Computed values

DFT-r2SCAN predicts that LuGdO3 in Cm has a mean atomic volume of 13.7 Å³ per atom.